First-principles data

- SnSi3C2Ge2 (Cmm2): DFT (PBE) DOS within ~0.2 eV of E_F 0.224 states/eV per atom
- NiAs-type CuSn (P63/mmc): DFT (PBEsol) DOS within ~0.2 eV of E_F 0.309 states/eV per atom, mean Fermi speed 11.85 10⁵ m/s
- ReMoS2Se2 (P3m1): PBE+D3(BJ) DOS within ~0.2 eV of E_F 0.491 states/eV per atom
- Mn2Co4GaGe (R-3m): r2SCAN meta-GGA DOS within ~0.2 eV of E_F 0.426 states/eV per atom, spin polarisation of the electronic states near the Fermi level 58.51 %, largest local spin magnetic moment μ_spin 3.005 μB
- WRuO4 (Cmmm), +1% biaxial strain in the (010) plane: rev-vdW-DF2 DOS within ~0.2 eV of E_F 0.477 states/eV per atom
- KLaCr2O6 (P4/mmm), P = 2 GPa: DFT-LDA DOS within ~0.2 eV of E_F 0.512 states/eV per atom, spin polarisation of the electronic states near the Fermi level 98.94 %, largest local spin magnetic moment μ_spin 2.005 μB
- WC (P63mc), (0001) plane strained biaxially by +3.6%, remaining dimensions unchanged: DFT (PBE) DOS within ~0.2 eV of E_F 0.509 states/eV per atom, E(ε) − E(0) 64.30 meV/atom, mean in-plane normal stress in the tension-positive convention 21.56 GPa
- TiCo (Pm-3m): optB86b-vdW DOS within ~0.2 eV of E_F 1.205 states/eV per atom, mean Fermi speed 3.133 10⁵ m/s, spin polarisation of the electronic states near the Fermi level 8.85 %, largest local spin magnetic moment μ_spin 0.714 μB